Within r2SCAN+rVV10, the (112) surface of Zn3TeSe2 [I-4m2] is found to have a specific surface energy of 0.6 J m⁻².
Within r2SCAN, the (0001) surface of Zr2Ir3Pt3 [P63/mmc] is found to have a specific surface energy of 2.3 J m⁻².
Within r2SCAN, the (100) surface of Ti3VN4 [Pm-3m] is found to have a specific surface energy of 1.5 J m⁻².
Within r2SCAN, the (103) facet of NiPd2Zn [I4/mmm] is found to have a specific surface energy of 1.7 J m⁻².